{"compound": "Zr4InN2", "space_group": "Cmcm", "system": "Zn substituting for In, 1 in 4", "method": "PET-OMat-S (machine-learned potential)", "substitution energy E_sub [eV]": -0.39}